First-principles data

hexagonal MoSe2 (0001) on top of trigonal AgScSe2 (10-10)
functional: r²SCAN+rVV10 with HSE06 band edges
valence band offset of MoSe2 with respect to AgScSe2: 0.350 eV
conduction band offset of MoSe2 with respect to AgScSe2: 0.400 eV

Cmcm CaPtO3(110) on Ia-3 Y2O3(110)
functional: r²SCAN+rVV10 with HSE06 band edges
valence band offset of CaPtO3 with respect to Y2O3: 1.10 eV
conduction band offset of CaPtO3 with respect to Y2O3: -1.47 eV

trigonal SnS2 (0001) on top of monoclinic Ag2SiS3 (10-1)
functional: r²SCAN+rVV10 with HSE06 band edges
valence band offset of SnS2 with respect to Ag2SiS3: -1.02 eV
conduction band offset of SnS2 with respect to Ag2SiS3: -1.24 eV

Fm-3m SrO(100) on I41/a AgTcO4(001)
functional: r²SCAN+rVV10 with HSE06 band edges
valence band offset of SrO with respect to AgTcO4: 0.765 eV
conduction band offset of SrO with respect to AgTcO4: 3.02 eV

tetragonal LaOCl (001) on top of cubic InP (100)
functional: r²SCAN+rVV10 with HSE06 band edges
valence band offset of LaOCl with respect to InP: -2.76 eV
conduction band offset of LaOCl with respect to InP: 1.46 eV

tetragonal CaMoO4 (112) on top of cubic Si (111), lattice match 2
functional: r²SCAN+rVV10 with HSE06 band edges
valence band offset of CaMoO4 with respect to Si: -4.07 eV
conduction band offset of CaMoO4 with respect to Si: -0.363 eV

cubic SrF2 (110) on top of cubic PbS (110), lattice match 4
functional: r²SCAN+rVV10 with HSE06 band edges
valence band offset of SrF2 with respect to PbS: -4.99 eV
conduction band offset of SrF2 with respect to PbS: 3.64 eV

Pnma BaBr2(100) on Pmc21 ScAlN2(010) [wurtzite (10-10)]
functional: r²SCAN+rVV10 with HSE06 band edges
valence band offset of BaBr2 with respect to ScAlN2: -2.57 eV
conduction band offset of BaBr2 with respect to ScAlN2: -1.59 eV

R-3 ZnPtF6(01-12) on P63/mmc WS2(0001)
functional: r²SCAN+rVV10 with HSE06 band edges
valence band offset of ZnPtF6 with respect to WS2: -3.56 eV
conduction band offset of ZnPtF6 with respect to WS2: -0.801 eV

Fm-3m Na2Se(110) on Pnma SnSe(100), fit 2
functional: r²SCAN+rVV10 with HSE06 band edges
valence band offset of Na2Se with respect to SnSe: -1.25 eV
conduction band offset of Na2Se with respect to SnSe: 0.716 eV

tetragonal ZnF2 (110) on top of orthorhombic PtO2 (110)
functional: r²SCAN+rVV10 with HSE06 band edges
valence band offset of ZnF2 with respect to PtO2: -2.43 eV
conduction band offset of ZnF2 with respect to PtO2: 1.61 eV

cubic SrS (100) on top of cubic BaZrO3 (100), lattice match 2
functional: r²SCAN+rVV10 with HSE06 band edges
valence band offset of SrS with respect to BaZrO3: 1.33 eV
conduction band offset of SrS with respect to BaZrO3: 0.0682 eV

rock-salt KF (100) on top of tetragonal Ba2ZrO4 (001)
functional: r²SCAN+rVV10 with HSE06 band edges
valence band offset of KF with respect to Ba2ZrO4: -3.52 eV
conduction band offset of KF with respect to Ba2ZrO4: 0.269 eV

cubic Li3Sb (111) on top of cubic Mg2Sn (111)
functional: r²SCAN+rVV10 with HSE06 band edges
valence band offset of Li3Sb with respect to Mg2Sn: -0.609 eV
conduction band offset of Li3Sb with respect to Mg2Sn: 0.379 eV

trigonal La2O3 (0001) on top of cubic Lu2O3 (110)
functional: r²SCAN+rVV10 with HSE06 band edges
valence band offset of La2O3 with respect to Lu2O3: 0.383 eV
conduction band offset of La2O3 with respect to Lu2O3: -0.0585 eV

cubic BaSnO3 (100) on top of orthorhombic KNbO3 (100)
functional: r²SCAN+rVV10 with HSE06 band edges
valence band offset of BaSnO3 with respect to KNbO3: 0.929 eV
conduction band offset of BaSnO3 with respect to KNbO3: 0.223 eV